## cyclic surface species cyclo[CH(SiI3)CHCHCHCH] on the mixed cobalt/silicon-terminated CoSi(100) face
rev-vdW-DF2 results
shortest bond from adsorbate I to surface Co: 2.60 Å
shortest bond from adsorbate C to surface Co: 2.07 Å
shortest bond from adsorbate C to surface Si: 2.32 Å
longest I-Si bond length within the adsorbate: 2.56 Å
Si-C bond length within the adsorbate: 1.90 Å
longest C-C bond length within the adsorbate: 1.54 Å

## SiI4 on an otherwise clean Co(0001) surface, coverage 1.19 per nm², reacted: split into Si (on Co) and 4 × I (on Co), 4 I-Si bonds opened
r²SCAN+rVV10 results
shortest bond from adsorbate I to surface Co: 2.60 Å
shortest bond from adsorbate Si to surface Co: 2.25 Å

## SiI4 adsorbed on the clean Si-Co-Si-terminated CoSi2(111) surface, associative (non-dissociative) adsorption at 0.91 nm⁻²
r²SCAN+rVV10 results
remark: at best metastable, as a reacted form is lower in r2SCAN+rVV10
shortest bond from adsorbate I to surface Co: 2.71 Å
shortest bond from adsorbate I to surface Si: 2.71 Å
shortest bond from adsorbate Si to surface Si: 2.43 Å
largest change in I-Si bond length on adsorption: 0.372 Å